Calculated properties

Within optB86b-vdW, a bilayer of GaSe-type GaInS2 (S-Ga-In-S from the bottom) on HfSe2 midway between AbC AccA and AbC BaaB stacking (stacking notation starts at the bottom, capitals mark anions, common in-plane lattice imposed on the layers) (remark: not checked against measurements; sensitive to the choice of valence shells) is found to have an energy relative to AbC AccA stacking of 19.44 meV per unit cell and a vertical separation between the closest atomic planes of neighboring layers of 3.201 Å.

an antiparallel bilayer of GaSe-type InS on ZrSe2 in AbC BaaB stacking (stacking notation starts at the bottom, capitals mark anions, common in-plane lattice imposed on the layers) was studied in DFT (LDA) (remark: not checked against measurements), where its energy relative to AbC AccA stacking equals 20.64 meV per unit cell, its vertical separation between the closest atomic planes of neighboring layers equals 2.930 Å, its electrostatic potential step Δφ across the slab (vacuum above minus below) equals -97.2 mV, its interlayer shear frequency ωS in the rigid-layer model equals 11.7 cm^-1 and its interlayer breathing frequency ωLB in the rigid-layer model equals 28.9 cm^-1.

Within r2SCAN+rVV10, a bilayer of GaSe-type Ga2SeTe (Se-Ga-Ga-Te from the bottom) on ZrSe2 with its upper layer shifted 1/6 of the cell's long diagonal from AbC CbbC stacking (stacking letters from the bottom up, uppercase anions and lowercase cations, common strained lattice, AbC AccA at a shift of 1/3) (remark: not checked against measurements) is found to have an energy relative to AbC AccA stacking of 49.02 meV per unit cell, a vertical separation between the closest atomic planes of neighboring layers of 3.541 Å and an electrostatic potential step Δφ across the slab (vacuum above minus below) of 448.4 mV.

Within r2SCAN+rVV10, an antiparallel bilayer of GaSe-type AlSe on PtSe2 in AbC CbbC stacking (stacking notation starts at the bottom, capitals mark anions, common in-plane lattice imposed on the layers) (remark: not checked against measurements) is found to have an energy relative to AbC AccA stacking of 72.53 meV per unit cell, a vertical separation between the closest atomic planes of neighboring layers of 3.927 Å and an electrostatic potential step Δφ across the slab (vacuum above minus below) of 86.1 mV.

a bilayer of GaSe-type GaInS2 (S-In-Ga-S from the bottom) on ZrS2 in AbC BaaB stacking (stacking notation starts at the bottom, capitals mark anions, common in-plane lattice imposed on the layers) was studied in optB86b-vdW (remark: not checked against measurements), where its energy relative to AbC AccA stacking equals 13.62 meV per unit cell, its vertical separation between the closest atomic planes of neighboring layers equals 3.041 Å, its electrostatic potential step Δφ across the slab (vacuum above minus below) equals 346.5 mV, its interlayer shear frequency ωS in the rigid-layer model equals 13.5 cm^-1 and its interlayer breathing frequency ωLB in the rigid-layer model equals 32.8 cm^-1.